Computed values

[PBE] CuO2Pb, two-dimensional crystal: energy of formation = -0.71 eV per atom
[PBEsol] IrMnNbNi (#25), +0.5% uniaxial strain parallel to [100]: net moment = 0.00 μB per atom